Calculated properties

Task: estimate the RPBE result for hcp Ru (33-68)[1-100] symmetric tilt grain boundary (remark: the same calculation in r2SCAN missed its lab check).
Answer: GB energy 1.876 J/m2